{"compound": "Al3AsSb2", "space_group": "Cm", "system": "neutral Al vacancy (next to 1 As and 3 Sb), 30-atom cell", "method": "GGA-PBEsol", "theoretical HOMO-LUMO gap [eV]": 0.000}